{"formula": "Zr₃Se", "sg": "Cmcm, orthorhombic", "case": "+3% axial strain in the [010] direction", "xc": "r2SCAN", "maximum distance from Se to its first-shell neighbors [Å]": 3.049, "average strain perpendicular to the loading direction [%]": -0.792}
{"formula": "CdAl₄Sb₄Se", "sg": "R3m, rhombohedral", "case": "+2.4% axial strain in the [112̄0] direction", "xc": "r2SCAN", "orientationally averaged effective hole mass (harmonic average) [mₑ]": 0.220, "strain-induced change in total energy [meV/atom]": 3.884, "tension-positive uniaxial stress [GPa]": 1.768}
{"formula": "UBi2O6", "sg": "P-3m1", "case": "+1% biaxial strain in the (0001) plane", "xc": "SevenNet-0+D3(BJ) (machine-learned potential)", "strain-induced change in total energy [meV/atom]": 1.977, "⟨σ_∥⟩ (tension positive) [GPa]": 2.249}
{"formula": "KReBr6", "sg": "R-3", "case": "-3% biaxial strain in the (0001) plane, other dimensions held", "xc": "OFR2", "magnetization M [μ_B/atom]": 0.25}
{"formula": "VNbO₄", "sg": "Cmm2, orthorhombic", "case": "120° spiral spin structure", "xc": "PBEsol", "DOS near E_F (about ±0.4 eV) [states/eV per atom]": 0.640, "maximum local spin moment [μ_B]": 1.348, "relative energy (FM start = 0) [meV per V atom]": 69.98}
{"formula": "TiSn₂SSe₅", "sg": "P3m1, trigonal", "xc": "HSE06", "theoretical smallest valence-to-conduction band gap at the same k-point [eV]": 1.154}
{"formula": "RbLiHgTe₂", "sg": "I4̄m2, tetragonal", "xc": "LDA", "incompressibility [GPa]": 26}
{"formula": "WAs", "sg": "P4/nmm, tetragonal", "case": "cell parameters taken from WSi", "xc": "r2SCAN", "incompressibility [GPa]": 336}
{"formula": "ZrRuIr₂", "sg": "P4/mmm, tetragonal", "xc": "MACE-MPA-0 (machine-learned potential)", "elastic stiffness constant C44 [GPa]": 165.2, "ν_H": 0.278, "polycrystalline longitudinal sound velocity [km s⁻¹]": 5.265, "polycrystalline transverse sound velocity [km s⁻¹]": 2.919, "Θ_D (elastic) [K]": 385.6}
{"formula": "Au5AgSb", "sg": "P4/mmm", "xc": "vdW-DF", "atomic volume [Å3/atom]": 21.4}
{"formula": "Hf₄Fe₃Zn", "sg": "P4/mmm, tetragonal", "xc": "SevenNet-l3i5 (machine-learned potential)", "G_H [GPa]": 29.08, "aggregate Young's modulus Y (VRH) [GPa]": 82.20, "elastic stiffness constant C11 [GPa]": 227.2, "elastic stiffness constant C12 [GPa]": 130.1, "elastic stiffness constant C13 [GPa]": 127.4, "elastic stiffness constant C33 [GPa]": 205.1}
{"formula": "Au2BiSe", "sg": "R-3m", "xc": "r2SCAN", "atomic volume [Å3/atom]": 22.9}
{"formula": "C₁₆H₄I₄Sb₄", "sg": "P1̄, triclinic", "case": "P = 1.5 GPa", "xc": "r2SCAN", "DOS near E_F (about ±0.4 eV) [states/eV per atom]": 0.057}
{"formula": "Pd2In3Bi", "sg": "Fmm2", "xc": "BEEF-vdW", "atomic volume [Å3/atom]": 22.7}
{"formula": "In₂SnF₄", "sg": "I4/mmm, tetragonal", "case": "cell parameters taken from In₂PbF₄", "xc": "evGW0@r2SCAN", "E_onset (α = 10 μm⁻¹) [eV]": 3.595, "optical reflectance for 589 nm light [%]": 15.82, "RI at 589 nm": 2.321, "extinction coefficient κ (λ = 589 nm)": 0.000, "RI at 193 nm": 1.309, "extinction coefficient κ (λ = 193 nm)": 1.342}
{"formula": "Sc₆InGaAl₄N₁₂", "sg": "Cm, monoclinic", "xc": "HSE06", "theoretical smallest valence-to-conduction band gap at the same k-point [eV]": 3.625}
{"formula": "Hf₂MnCo₃", "sg": "P6₃/mmc, hexagonal", "xc": "r2SCAN", "remark": "not the ground state", "formation energy per atom [eV per atom]": -0.28}
{"formula": "Ru₄Nb₃C₆", "sg": "R3̄m, rhombohedral", "xc": "PBEsol", "DOS near E_F (about ±0.4 eV) [states/eV per atom]": 0.467}
{"formula": "ordered Mg₀.₄Cd₀.₆Se", "sg": "I4̄m2, tetragonal", "xc": "PBEsol", "incompressibility [GPa]": 50}
{"formula": "Ba₂CePuO₆", "sg": "Fm3̄m, cubic", "xc": "AM05+U", "magnetization M [μ_B/atom]": 0.40}
{"formula": "Cd5Se4Te", "sg": "I4/mmm", "xc": "MACE-MPA-0 (machine-learned potential)", "atomic volume [Å3/atom]": 24.8}
{"formula": "Hf₄VCN₄", "sg": "I4mm, tetragonal", "xc": "HSE06", "maximum local spin moment [μ_B]": 2.309}
{"formula": "LaO₂", "sg": "Fm3̄m, cubic", "xc": "HSE06", "formation energy per atom [eV per atom]": -2.39}
{"formula": "Pb₃GeHg₂Te₆", "sg": "Cmmm, orthorhombic", "xc": "MACE-MPA-0 (machine-learned potential)", "formation energy per atom [eV per atom]": -0.21}
{"formula": "CaTiGe₂O₇", "sg": "C2, monoclinic", "case": "under biaxial strain of +0.5% in the (001) plane", "xc": "r2SCAN", "atomic volume [Å3/atom]": 12.5}
{"formula": "PdNb2O6", "sg": "C2/m", "case": "on the lattice of CuNb2O6", "xc": "PBE0", "remark": "doubtful: a missing or small moment may come from starting with too little spin, or none", "theoretical energy band gap [eV]": 2.63}
{"formula": "Ge4SiC", "sg": "P3m1", "case": "-3% biaxial strain in the (0001) plane", "xc": "r2SCAN", "lattice strain Δd/d_0 of the (0001) planes [%]": 1.207}
{"formula": "In3GaTe2S2", "sg": "F222", "xc": "HSE06", "theoretical smallest valence-to-conduction band gap at the same k-point [eV]": 0.406}
{"formula": "Mo2N", "sg": "P42/mnm", "case": "on the lattice of V2N", "xc": "HSE06", "theoretical energy band gap [eV]": 0.00, "measured": "unstrained Mo2N (phase not stated): band gap = 0 eV (a metal, no gap)"}
{"formula": "Cs₂PdF₃I", "sg": "Amm2, orthorhombic", "xc": "HSE06", "formation energy per atom [eV per atom]": -2.04}
{"formula": "MnCo3Pt2Ni2", "sg": "P-4m2", "case": "at 12 GPa", "xc": "HSE06", "theoretical energy band gap [eV]": 0.00}
{"formula": "TiNb₂Si₂", "sg": "P4/mbm, tetragonal", "xc": "PBEsol+DMFT", "largest local d moment surviving at long times in the paramagnet [μ_B]": 0.080, "largest instantaneous d-shell moment m_inst [μ_B]": 1.718, "QP mass enhancement": 1.115}